Simulation summary

Q: What does r²SCAN+U give for the (010) surface of Sr2Co(PO4)2 (P21/c) (ending in Sr over O, from the bulk band edges)?
A: The ionization energy is 5.4 eV.